Within r2SCAN+rVV10, the reaction SiMe2(nOct)(NMe2) → C12H28NSi* + H* (by C-H scission; SiMe2(nOct)(NMe2) = (dimethylamino)dimethyl(octyl)silane) on pristine Mo(110) (1.54 nm² periodic slab model) (remark: crowded by its periodic images) is found to have a C-H distance at the transition state (a bond that the reaction breaks) of 1.49 Å, a lower bound on the transition state's imaginary frequency of 1064 cm-1 and a zero-point correction to the transition-state energy (relative to the separated reactants) of -0.24 eV.